When Li4Cr2TcO7 (P1, #1) is calculated with r2SCAN+rVV10 (remark: the magnetic order is undecided), the total magnetic moment per atom is 0.21 μB per atom.

We ran r2SCAN meta-GGA on Cs2TcCl6 (cesium hexachlorotechnetate(IV)) (Fm-3m, #225) and found that its heat of formation is -1.73 eV per atom.